{"compound": "Tl4SrCl6", "space_group": "R-3c", "method": "r2SCAN+rVV10", "ΔE_f [eV per atom]": -1.63}
{"compound": "TaNb7", "space_group": "I4/mmm", "method": "r²SCAN", "ΔE_f [eV per atom]": 0.00}
{"compound": "Ca6Sn2Ge", "space_group": "P-62m", "method": "r²SCAN", "ΔE_f [eV per atom]": -0.72}
{"compound": "Mg8Cu2Ag", "space_group": "C2/m", "method": "r²SCAN", "ΔE_f [eV per atom]": -0.04}
{"compound": "AgMnPuO6", "space_group": "P-31c", "method": "r2SCAN+U", "ΔE_f [eV per atom]": -1.70}
{"compound": "TiNi6Al5", "space_group": "Immm", "method": "r²SCAN", "ΔE_f [eV per atom]": -0.64}
{"compound": "Ca3GeCl8", "space_group": "R-3m", "method": "r2SCAN+rVV10", "ΔE_f [eV per atom]": -2.30}
{"compound": "Tl4I3F", "space_group": "Immm", "method": "r2SCAN+rVV10", "ΔE_f [eV per atom]": -0.95}
{"compound": "LiTl3Ga2I6", "space_group": "C2/m", "method": "r2SCAN+rVV10", "ΔE_f [eV per atom]": -0.66}
{"compound": "Sc3IrAl3Ge2", "space_group": "P-62m", "method": "r²SCAN", "ΔE_f [eV per atom]": -0.96}
{"compound": "Rb3Ag2MgF9", "space_group": "P-3m1", "method": "r²SCAN", "ΔE_f [eV per atom]": -2.54}
{"compound": "C10H10CoF6O5", "space_group": "P-1", "method": "r2SCAN+rVV10", "ΔE_f [eV per atom]": -0.83}
{"compound": "Pt4Cu15Au", "space_group": "P4/mmm", "method": "r²SCAN", "ΔE_f [eV per atom]": -0.14}
{"compound": "Ag3PS3", "space_group": "R3c", "method": "r²SCAN", "ΔE_f [eV per atom]": -0.17}
{"compound": "La3Zn2Al7", "space_group": "R-3m", "method": "r²SCAN", "ΔE_f [eV per atom]": -0.48}
{"compound": "C24H30N6O6S2", "space_group": "P-1", "method": "r2SCAN+rVV10", "ΔE_f [eV per atom]": -0.29}
{"compound": "Sc6Rh2Ag", "space_group": "Immm", "method": "r²SCAN", "ΔE_f [eV per atom]": -0.52}
{"compound": "CaFePN", "space_group": "P4/nmm", "method": "r²SCAN", "ΔE_f [eV per atom]": -1.02}
{"compound": "PtRh5Te8", "space_group": "F-43m", "method": "r²SCAN", "ΔE_f [eV per atom]": -0.43}
{"compound": "Ir6Be5Si", "space_group": "Immm", "method": "r²SCAN", "ΔE_f [eV per atom]": -0.68}
{"compound": "NbNi14Sn", "space_group": "P4/mmm", "method": "r²SCAN", "ΔE_f [eV per atom]": -0.05}
{"compound": "CsAlThTe4", "space_group": "P21/m", "method": "r2SCAN+rVV10", "ΔE_f [eV per atom]": -1.17}
{"compound": "RbAgFeBr5", "space_group": "C2/c", "method": "r2SCAN+U+rVV10", "ΔE_f [eV per atom]": -0.93}
{"compound": "Zr2TiNiPd3As4", "space_group": "Pm", "method": "r²SCAN", "ΔE_f [eV per atom]": -0.86}
{"compound": "BaPrSn2S6", "space_group": "Pmc21", "method": "r²SCAN", "ΔE_f [eV per atom]": -1.40}
{"compound": "C7H6Cl3NO3", "space_group": "P212121", "method": "r2SCAN+rVV10", "ΔE_f [eV per atom]": -0.39}
{"compound": "NdMn4Al8", "space_group": "I4/mmm", "method": "r²SCAN", "ΔE_f [eV per atom]": -0.35}
{"compound": "HfSiAs", "space_group": "P4/nmm", "method": "r²SCAN", "ΔE_f [eV per atom]": -0.75}
{"compound": "Cs2NaTl3Br6", "space_group": "C2/m", "method": "r2SCAN+rVV10", "ΔE_f [eV per atom]": -1.41}
{"compound": "MgRuZn2", "space_group": "P4/mmm", "method": "r²SCAN", "ΔE_f [eV per atom]": -0.13}
{"compound": "Sc4NiRh2Pt", "space_group": "R-3m", "method": "r²SCAN", "ΔE_f [eV per atom]": -0.97}
{"compound": "Zr8C2O", "space_group": "C2/m", "method": "r²SCAN", "ΔE_f [eV per atom]": -0.90}